Calculated properties

CsPdPtGe2 (space group I4mm, No. 107) | r2SCAN+rVV10 | mass per unit volume: 7.44 g/cc | atomisation energy per atom: 4.12 eV atom⁻¹ | Fermi-level density of states: 0.43 per eV per atom
Tl2Sr3Pb2F12 (space group C2/m, No. 12) | PBEsol | mass per unit volume: 6.24 g/cc
AgGeCl3 (space group R3) | r2SCAN+rVV10 | mass per unit volume: 3.03 g/cc | energy above the lowest-energy combination of other phases: 81 meV atom⁻¹ | atomisation energy per atom: 3.02 eV atom⁻¹
BaSrMgSi2 (space group Amm2, No. 38) | r2SCAN | mass per unit volume: 3.59 g/cc | atomisation energy per atom: 3.45 eV atom⁻¹ | Fermi-level density of states: 0.13 per eV per atom
CsSrPd3Sb3 (space group C2/m, No. 12) | r2SCAN+rVV10 | mass per unit volume: 7.07 g/cc | energy above the lowest-energy combination of other phases: 41 meV atom⁻¹ | atomisation energy per atom: 3.76 eV atom⁻¹ | Fermi-level density of states: 0.43 per eV per atom
NaTlMg2Cl6 (space group P-31m) | r2SCAN+rVV10 | mass per unit volume: 3.10 g/cc | energy above the lowest-energy combination of other phases: 33 meV atom⁻¹ | atomisation energy per atom: 3.48 eV atom⁻¹
CuRhTe2 (space group P-3m1, No. 164) | r2SCAN | mass per unit volume: 8.58 g/cc | energy above the lowest-energy combination of other phases: 109 meV atom⁻¹ | atomisation energy per atom: 3.71 eV atom⁻¹ | Fermi-level density of states: 0.34 per eV per atom
KNa2TaTe4 (space group I-42m, No. 121) | r2SCAN+rVV10 | mass per unit volume: 4.80 g/cc | energy above the lowest-energy combination of other phases: 22 meV atom⁻¹ | atomisation energy per atom: 3.51 eV atom⁻¹
L12 La3In | PBE | mass per unit volume: 6.75 g/cc | energy above the lowest-energy combination of other phases: -25 meV atom⁻¹ | atomisation energy per atom: 4.06 eV atom⁻¹ | Fermi-level density of states: 1.71 per eV per atom
LaTaC2 (space group C2/m, No. 12) | r2SCAN | mass per unit volume: 9.13 g/cc | energy above the lowest-energy combination of other phases: 73 meV atom⁻¹ | atomisation energy per atom: 7.20 eV atom⁻¹ | Fermi-level density of states: 0.32 per eV per atom
Mn2Ni3Sn2 (space group P-4m2, No. 115) | r2SCAN | mass per unit volume: 8.25 g/cc | energy above the lowest-energy combination of other phases: -8 meV atom⁻¹ | atomisation energy per atom: 4.08 eV atom⁻¹ | Fermi-level density of states: 0.48 per eV per atom
Y3In5 (space group Cmcm) | PBE | mass per unit volume: 6.68 g/cc | energy above the lowest-energy combination of other phases: -22 meV atom⁻¹ | atomisation energy per atom: 3.52 eV atom⁻¹ | Fermi-level density of states: 0.54 per eV per atom